Within r²SCAN, Ge$_2$NbN$_4$ (space group P6$_3$/mmc) (remark: the magnetic order is undecided) is found to have a maximum local magnetic moment of 0.38 μB, a saturation magnetic polarisation J$_s$ of 0.13 T, an unsigned degree of spin polarisation at E$_F$ of 68 % and a FM stabilisation energy against the most favourable competing order of 0.6 meV per magnetic atom.
Within PBE0, K$_4$RuSb$_3$F$_{24}$ (space group Pmmm) (remark: the magnetic order is undecided) is found to have a maximum local magnetic moment of 1.68 μB, a saturation magnetic polarisation J$_s$ of 0.06 T and a FM stabilisation energy against the most favourable competing order of 0.0 meV per magnetic atom.